| compound | space group | case | measured | theory | remark | result |
|---|---|---|---|---|---|---|
| La$_{6}$IrTe$_{2}$ (lanthanum iridium telluride) | #157 | Se substitutional on Te, 1 in every 6 substituted | - | r2SCAN meta-GGA | - | length of lattice vector a 8.808 Å; cell length c 4.079 Å; mean dopant-site bond length (CN = 9) 3.316 Å; ΔV$_{atom}$/V$_{atom}$ -1.439 % |
| intermetallic Ta$_{3}$WCu$_{4}$Al$_{4}$ | #8 | Zr substitutional on Ta (next to 5 Al, 7 Cu, 3 Ta and 1 W), 11.1% Zr-doped | - | DFT (PBEsol) | doubtful: the average over energy may be far from the value at the Fermi level itself, and can even change the other way | density of states N(E) averaged over approximately E$_{F}$ ± 0.4 eV 0.473 states/eV per atom |
| HfO$_{2}$ (hafnium oxide) | #29 | (110) slab, 10.9 Å slab | HfO2 (phase not stated): electron affinity 2.5 eV | DFT (PBEsol) | - | CBM depth below vacuum 1.81 eV |
| ordered MoSe$_{1.5}$Te$_{0.5}$ | - | S substitutional on Se (site 2 of 3) in a sheet, 1 in every 18 substituted | - | HSEsol | doubtful | CBM depth below vacuum 4.11 eV |
| Ti$_{6}$Al$_{2}$C (titanium aluminum carbide) | - | (111) thin film, approximately 14 Å thick, indexed in the unit cell of the ordered structure | - | DFT (PBEsol) | - | net spin moment 0.03 μB/atom |
| coesite (SiO$_{2}$) | - | Re substitutional on Si (site 2 of 2), 1 in every 8 substituted | - | r2SCAN meta-GGA | - | cell spin magnetic moment 1 μB; largest local spin magnetic moment μ$_{spin}$ 0.526 μB |
| SrPdMnGe$_{2}$ (strontium palladium manganese germanide) | #119 | (100) slab, 4.3 Å slab | - | HISS | doubtful: it includes the strain energy of another functional's geometry | E$_{surf}$ 0.99 J/m2 |
| CuAgAuY$_{3}$Mg$_{3}$ | #143 | - | - | DFT (PBEsol) | - | density of states N(E) averaged over approximately E$_{F}$ ± 0.4 eV 0.799 states/eV per atom |
| Pt3Si | C2/m | (010) surface, 11.7 Å film | - | r²SCAN+SOC | - | density of states N(E) averaged over approximately E$_{F}$ ± 0.2 eV 0.463 states/eV per atom |
| GeSi$_{3}$C$_{3}$Sn | #38 | - | - | r2SCAN meta-GGA | - | atomic volume 14.0 Å^3/atom |
| ordered PbSnS$_{0.5}$Te$_{0.75}$Se$_{0.75}$ | #10 | - | - | r2SCAN meta-GGA | - | calculated energy band gap 0.00 eV |
| intermetallic CrCo$_{4}$(110) surface | #87 | 7.7 Å slab | - | r2SCAN meta-GGA | doubtful | E$_{vac}$ − E$_{F}$ 4.48 eV |
| NiAs-type CuSn | - | - | - | r2SCAN meta-GGA | - | density of states N(E) averaged over approximately E$_{F}$ ± 0.4 eV 0.300 states/eV per atom |
| ordered Sn$_{0.5}$Ge$_{0.5}$ | #8 | neutral interstitial H atom, 36-atom supercell | - | BEEF-vdW | - | density of states N(E) averaged over approximately E$_{F}$ ± 0.4 eV 0.160 states/eV per atom |
| LiZn$_{2}$GaSe$_{4}$ (lithium zinc gallium selenide) | #121 | neutral antisite Ga on the Li sublattice, 40-atom supercell | - | r²SCANh | - | calculated largest energy gap near the Fermi level 1.563 eV; calculated HOMO-LUMO energy gap ΔE$_{HL}$ 1.167 eV |
| ordered Cd$_{0.625}$Hg$_{0.375}$Se$_{0.5}$Te$_{0.5}$ | #6 | Ag substitutional on Hg (site 1 of 3), 1 in every 6 substituted | - | MACE-MPA-0 (machine-learned potential) | - | substitution energy E$_{sub}$ 0.11 eV |
| intermetallic Sc$_{5}$MnCu$_{4}$ | #123 | - | - | DFT (PBEsol) | - | length of lattice vector a 3.174 Å; cell length c 16.20 Å; crystallographic density D$_{x}$ 5.432 g/cc; ⟨d$_{NN}$⟩ 2.759 Å; smallest interatomic separation 2.730 Å |
| intermetallic Ba$_{6}$CaMg(100) surface | #139 | 15.9 Å slab | - | DFT (PBEsol) | - | density of states N(E) averaged over approximately E$_{F}$ ± 0.2 eV 1.617 states/eV per atom |
| Cu2SnTe3 | Imm2 | (010) surface, 6.4 Å film | - | HSE06 hybrid DFT | - | E$_{vac}$ − E$_{VBM}$ 5.16 eV |
| Mg2HfTiN4 | P2/m | Nb substituting for Hf, 1 in 4 | - | r2SCAN meta-GGA | - | length of lattice vector a 5.347 Å; b-axis lattice constant 3.085 Å; cell length c 5.331 Å; mean dopant-site bond length (CN = 6) 2.120 Å; ΔV$_{atom}$/V$_{atom}$ -0.929 % |
| intermetallic SrIrIn$_{2}$ | #63 | K substitutional on Sr, 1 in every 8 substituted | - | DFT (PBEsol) | - | density of states N(E) averaged over approximately E$_{F}$ ± 0.4 eV 0.495 states/eV per atom |
| Hg$_{5}$O$_{4}$Br$_{2}$ | #72 | In substitutional on Hg (site 1 of 3), 1 in every 20 substituted | - | HSE06 hybrid DFT | doubtful: it includes the strain energy of another functional's geometry | substitution energy E$_{sub}$ -2.46 eV |
| Th$_{2}$Al$_{2}$C$_{3}$ (thorium aluminum carbide) | #58 | (010) slab, 5.8 Å slab | - | optPBE-vdW | - | E$_{vac}$ − E$_{VBM}$ 3.41 eV |
| ScAcTeO$_{6}$ | #149 | - | - | HSE06 hybrid DFT | - | atomic volume 14.7 Å^3/atom |